compound; space group; case; functional; electron band mass [m_e]
WHfO5; Pmm2; biaxially strained by +2% in the (001) plane; DFT (r2SCAN); 0.76